Calculated properties

O on N's site next to a vacancy of N in BN (F-43m) (charge +1, spin 1/2, about Cs symmetry, nucleus: B with 3 N at 1.51 to 1.52 Å, 2.49 Å from the atom with the most spin, mean of 2 alike) was studied in HSE (remark: this charge is never the stable one; in a test radical the isotropic part was over 25% off the all-electron value), where its principal ¹¹B hyperfine coupling constant of smallest magnitude equals 26.1 MHz, its ¹¹B principal hyperfine component A_2 (intermediate in magnitude) equals 26.6 MHz, its largest-magnitude principal value of the ¹¹B hyperfine tensor equals 49.1 MHz and its core-polarization contribution to the ¹¹B isotropic hyperfine coupling constant equals -8.88 MHz.